Calculated properties

- Sr2Ni4Ga3Si [P-4m2]: r2SCAN (remark: metallic, and in good metals electrons carry most of the heat) B/G 2.95, longitudinal wave velocity 4.48 km/s, transverse sound velocity 2.16 km/s, Debye velocity 2.43 km/s, Debye characteristic temperature 280 K, glass limit of κ_lat 0.73 W/mK